Compound	System	Theory	Remark	Result
*AlH2I → *AlHI + *H over Mo(110)	-	harmonic transition-state theory on rev-vdW-DF2	this method missed its lab check on barriers	log10 of the reaction probability per collision from the gas (300 °C) 0.0
Si3H8* dissociation to SiH3SiH2SiH2* and H* on Mo/Si-terminated t-MoSi2(110)	-	harmonic transition-state theory on r²SCAN+rVV10//rev-vdW-DF2	the same calculation in rev-vdW-DF2 missed its lab check on barriers; it probably has a faster way to split	log10 of the reaction probability per collision from the gas (300 °C) 0.0
the reaction Ru(EtCp)2* → Ru(cyclo[C(CHCH3)CHCHCHCH])(EtCp)* + H* on Ru(0001) precovered with 5.0 O per nm²	1.59 nm² cell	harmonic transition-state theory on rev-vdW-DF2	this method missed its lab check on clean surfaces' barriers; the barrier may be too high, as the path starts above the reactants' lowest state; any barrier to entering the layer is left out; may be too fast, as any rise to the separated fragments isn't counted	log10 of the reaction probability per collision from the gas (300 °C, if the layer doesn't block it) 0.0
O2_ads → 2 O_ads on Rh(111) (preadsorbed Cp, 1.3 nm⁻²)	slab area 1.57 × 10⁻¹⁴ cm² per cell	harmonic transition-state theory on rev-vdW-DF2	this method missed its lab check on clean surfaces' barriers; any barrier to entering the layer is left out	log10 of the reaction probability per collision from the gas (300 °C, if the layer doesn't block it) 0.0
reaction Ir(MeCp)(chd)* → Ir(cyclo[C(CH2)CHCHCHCH])(chd)* + H* on Ir(111) precovered with 3.7 NH per nm²	1.61 nm² cell, chd: 1,3-cyclohexadiene	harmonic transition-state theory on r²SCAN+rVV10//rev-vdW-DF2	the same calculation in rev-vdW-DF2 missed its lab check on clean surfaces' barriers; the search may have missed a lower arrangement of the layer; any barrier to entering the layer is left out; may be too fast, as any rise to the separated fragments isn't counted	log10 of the reaction probability per collision from the gas (300 °C, if the layer doesn't block it) -3.2
TiI4* dissociation to TiI3* + I* over Cl-precovered (10.3 nm⁻²), Si-terminated C54-TiSi2(111)	slab area 1.36 × 10⁻¹⁴ cm² per cell	harmonic transition-state theory on r²SCAN+rVV10//rev-vdW-DF2	the same calculation in rev-vdW-DF2 missed its lab check on clean surfaces' barriers; the layer has a lower arrangement that the search missed; the surface itself rearranges; counts from the reactant's rearranged layer; the top may be too high, as its layer is in a higher form than the reactant's; may include a further rebuilding of the surface; may be too fast, as any rise to the separated fragments isn't counted	log10 of the reaction probability per collision from the gas (300 °C, if the layer doesn't block it) -13.4
reaction Cu(dmap)2* → Cu(CH3N(CH3)CH2C(CH3)O)(dmap)* + H* on Al-terminated θ-CuAl2(001) precovered with 15.9 Al per nm²	1.83 nm² cell, dmap: 1-dimethylamino-2-propoxide	harmonic transition-state theory on RPBE//rev-vdW-DF2	may be too fast, as any rise to the separated fragments isn't counted	log10 of the reaction probability per collision from the gas (300 °C) 0.0
the reaction Ni(Me-amd)2* → Ni(Me-amd)* + Me-amd* on Ni-terminated δ-Ni2Si(100) (axes b < a < c) precovered with 6.4 CH3 per nm²	1.57 nm² cell, Me-amd: N,N'-dimethylacetamidinate	harmonic transition-state theory on RPBE//rev-vdW-DF2	the barrier may be too high, as the path starts above the reactants' lowest state; the saddle has no imaginary mode on a rigid slab; the surface itself rearranges; the layer rearranges into a higher form than its reference, and a lower one may exist; DFT didn't follow the whole path; the saddle is mainly another motion than the bond's breaking; may be too fast, as any rise to the separated fragments isn't counted	log10 of the reaction probability per collision from the gas (300 °C, if the layer doesn't block it) -32.0
decomposition of chemisorbed or physisorbed AlH2I to surface-bound AlH2 and I on Al/Ir-terminated IrAl(110)	-	harmonic transition-state theory on RPBE//rev-vdW-DF2	the barrier may be far too high, as the path may not begin at the reactant's lowest pose; the saddle is mainly another motion than the bond's breaking	log10 of the reaction probability per collision from the gas (300 °C) 0.0
reaction H2* → 2 H* on Al/Sc-terminated Al3Sc(111) precovered with 13.8 N per nm²	slab area 1.16 × 10⁻¹⁴ cm² per cell	harmonic transition-state theory on r²SCAN+rVV10//rev-vdW-DF2	the same calculation in rev-vdW-DF2 missed its lab check on clean surfaces' barriers; the surface itself rearranges; counts from the reactant's rearranged layer; the layer is metastable	log10 of the reaction probability per collision from the gas (300 °C, if the layer doesn't block it) -7.0
reaction Ni(CO)4* → Ni(CO)3* + CO* on Al/Ni-terminated NiAl(110) precovered with 2.1 C2H5 per nm²	slab area 0.94 × 10⁻¹⁴ cm² per cell	harmonic transition-state theory on r²SCAN+rVV10//rev-vdW-DF2	the same calculation in rev-vdW-DF2 missed its lab check on clean surfaces' barriers; no saddle was found on the path; may be too fast, as any rise to the separated fragments isn't counted	log10 of the reaction probability per collision from the gas (300 °C, if the layer doesn't block it) 0.0
SiH2Cl2(ad) → SiHCl2(ad) + H(ad) on Co/Si-terminated CoSi(100) precovered with 20.5 × 10¹⁴ Co atoms/cm²	slab area 1.17 × 10⁻¹⁴ cm² per cell	harmonic transition-state theory on optB88-vdW//rev-vdW-DF2	the same calculation in rev-vdW-DF2 missed its lab check on clean surfaces' barriers; the saddle is mainly another motion than the bond's breaking; further bonds break past the saddle	log10 of the reaction probability per collision from the gas (300 °C) 0.0